According to rev-vdW-DF2, Ti(HBr)(NH2)Br2 adsorbed on N/Ti-terminated TiN(100) has a shortest bond from adsorbate Ti to surface N of 1.94 Å, a shortest bond from adsorbate Ti to surface Ti of 2.91 Å, a shortest bond from adsorbate Br to surface Ti of 2.76 Å, a shortest bond from adsorbate N to surface Ti of 2.19 Å, a longest Ti-Br bond length within the adsorbate of 2.79 Å and a Br-H bond length within the adsorbate of 1.60 Å.